First-principles data

Task: estimate the HISS result for a Se-on-O substitution in InGaZnO4 (No. 10) (cation-ordered structure, O site coordinated by 2 Ga + 2 Zn (mean distance 2.03 Å), total magnetic moment 0 μB for q = +2 and 1 μB for q = +1) (remark: one charge is never the lowest (negative U); from an extrapolated curve; such values missed their lab check).
Answer: relaxation energy (charge +1, from the geometry of charge +2) 2.95 eV